r2SCAN predicts that Li on Al's site next to interstitial H in wurtzite AlN in P63mc (in its lowest form at each charge) (remark: the spin is unsure; not checked against measurements) has a transition level above valence band (+1/0) of 0.09 eV, a pressure coefficient of the transition level's height above the valence band (+1/0) of -5 meV/GPa and a pressure coefficient of the transition level's depth below the conduction band (+1/0) of 47 meV/GPa. r²SCAN+rVV10 with HSE06 band edges gives Ge on S's site in 3R-MoS2 in R3m (on the 3a site with 3 Mo neighbours at a mean 2.40 Å) a transition level above valence band (-1/-2) of 0.94 eV and a transition level below conduction band (-1/-2) of 0.48 eV.